First-principles data

K2UNpS6 [P21/c]
functional: r2SCAN+rVV10
heat of formation: -1.56 eV per atom

Ba4LaRu3O12 [Cm]
functional: hybrid DFT (HSE06)
calculated bandgap: 1.64 eV